Calculated properties

## rhombohedral ZnInGaO4 (R3m), Nb dopant on a Zn site (Nb(Zn)), ordered structure, charge state +3, phonon-carrier scattering neglected, defect concentration 1×10²⁰ cm⁻³, directionally averaged
PBEsol (partly with r²SCAN force constants) + T-matrix and Boltzmann transport results
remark: the same calculation in r2SCAN missed its lab check on dopants that give free carriers; the defect's scattering is probably a little low; the real, disordered material conducts heat much less well; probably a little high, from the phonon mesh
reduction of the lattice thermal conductivity at 300 K: 27 %
added thermal resistivity at 300 K: 16 m K/kW

## 4H-SiC (P63mc), Sn dopant on a Si site complexed with a Si vacancy (Sn(Si)–V(Si)), in the lowest-lying minimum on its diffusion path
HSE06 results
remark: a rival form or path lies close; the supercell may bias an open shell's anisotropy; not checked against measurements
lowest principal value of the elastic dipole (positive if it expands the crystal) (charge -2, Fermi level at the valence band top): 14.2 eV
middle principal value of the elastic dipole (positive if it expands the crystal) (charge -2, Fermi level at the valence band top): 15.2 eV
highest principal value of the elastic dipole (positive if it expands the crystal) (charge -2, Fermi level at the valence band top): 27.3 eV